DFT results

Hf₃ZrNbC₃N₂ [Imm2] by PET-MAD-S 1.6 (machine-learned potential) => transverse elastic wave velocity in the polycrystal 3.853 km/s, elastic-constant Debye temperature TD 553.3 K
Ag₃Ir [Pm3̄m] by MACE-MPA-0 (machine-learned potential) => mixing enthalpy (reference states: Ir and Ag, both in space group Fm3̄m) 382.7 meV atom⁻¹
Sb₄As₃Br₃ [C2/m] by PBE+D3(BJ) => average volume per atom 28 Å3/atom
Hf₂MoSiC₄ [P3m1] by PBE => N(E) within ~0.4 eV of EF 0.282 states/eV per atom